First-principles data

| Formula | System | Theory | Remark | IR intensity per cell from the dynamic dipole normal to the surface [km/mol] |
|---|---|---|---|---|
| low-cristobalite SiO2(101) (single-silanol coverage: 4.9 nm⁻²) | band of the symmetric Si-C stretch of CH3 bonded to Si (mixed with the symmetric Si-O stretch of O bonded to two Si; one mode per cell) at the reacting site before the step O-SiMe3* + SiCl4 → O-SiCl3* + SiMe3Cl (earlier: SiMe3(NMe2) binds at O-H and loses NMe2 as HNMe2), supercell cross-section 1.6 nm² | HSE06-D3(BJ) | not checked against measurements; less sure, as it couples to atoms that were held | 6.6 |
| hydroxylated (-111)-oriented monoclinic HfO2 surface with 2.3 × 10¹⁴ terminal and 2.3 × 10¹⁴ bridging OH per cm² | band of the Ta-O stretch of O bonded to Hf and Ta (one mode per cell) at the reacting site after the step O-H* + TaCl5 → O-TaCl4* + HCl, supercell cross-section 1.3 nm² | rev-vdW-DF2 | not checked against measurements; the product may have lower forms | 26 |
| Si(100)-(2×1), with one H on each dimer atom | band of the C-H stretch of CH2 bonded to C and N (the highest in wavenumber of 4 such; one mode per cell) at the reacting site after the step Si-H* + Hf(NEt2)4 → Si-Hf(NEt2)3* + HNEt2, 1.2 nm² cell | r2SCAN+rVV10 | not checked against measurements; the product may have lower forms | 2.6 |
| bare Ge(001) slab with the (2×1) reconstruction | band of the rock of SiH3 bonded to Si (2 modes per cell) at the reacting site after the step Si2H6(g) → Si2H5* + H* (at neighbouring atoms of two dimers in one row (bare Ge and bare Ge)), supercell cross-section 2.6 nm² | r2SCAN+rVV10 | not checked against measurements; the product may have lower forms | 5.6 |
| β-Si3N4(0001) with 6.0 NH2 and 6.0 NH per nm² | band of the N-H stretch of hydrogen-bonded NH2 bonded to Hf and Si (the lower in wavenumber of 2 such; one mode per cell) at the reacting site after the step N-HfCl(NH2)2* + NH3 → N-Hf(NH2)3* + HCl (earlier: HfCl4 binds at N-H and loses Cl as HCl, then NH3 replaces the grafted group's Cl with NH2, releasing HCl (twice)), 1.5 nm² cell | DFT (PBEsol) | not checked against measurements; the product may have lower forms | 17 |
| a-InGaZnO4 surface at a coverage of 6.9 OH/nm² | band of the twist of CH2 bonded to C and N (mixed with the wag of CH2 bonded to C and N; the higher in wavenumber of 2 such; one mode per cell) at the reacting site before the step O-H* + O-SiH2(NEt2)* → (O)2SiH2* + HNEt2 (earlier: SiH2(NEt2)2 binds at O-H and loses NEt2 as HNEt2), supercell cross-section 1.2 nm² | rev-vdW-DF2 | not checked against measurements; one small patch, and a learned potential made the glass | 0.2 |
| bare Ru(0001) surface | band of the Zn-C stretch of CH2 bonded to C and Zn (one mode per cell) at the reacting site before the step ZnEt* → Zn* + Et* (earlier: ZnEt2 dissociates at its bond to Et), supercell cross-section 1.0 nm² | r2SCAN+rVV10 | not checked against measurements | 5.5 |
| bare Rh(111) surface | band of the up-and-down vibration of H bonded to three Rh (one mode per cell) at the reacting site before the step F* + H* → HF (earlier: HF dissociates at a bond to H), supercell cross-section 1.0 nm² | DFT (PBEsol) | not checked against measurements | 0.1 |
| bare Mo(110) surface | band of the in-plane vibration of H bonded to three Mo (the highest in wavenumber of 3 such; 2 modes per cell) at the reacting site after the step SiH2* → SiH* + H* (earlier: SiH4 dissociates at its bond to H, then the fragment gives H to the face), supercell cross-section 1.1 nm² | r2SCAN+rVV10 | not checked against measurements; the product may have lower forms | 0.3 |
| bare Ir(111) surface | band of the rock of CH3 bonded to Si (mixed with the antisymmetric Si-C stretch of CH3 bonded to Si; the 2nd highest in wavenumber of 3 such; 2 modes per cell) at the reacting site before the step SiMe3* → SiMe2* + Me* (earlier: SiMe3(NMe2) dissociates at its bond to NMe2), supercell cross-section 1.0 nm² | r2SCAN+rVV10 | not checked against measurements | 0.1 |